Calculated properties

Compound, Space group, Functional, Total magnetic moment per atom [μB per atom]
hexagonal Hf2N2Po, P6_3/mmc, DFT (r2SCAN), 0.0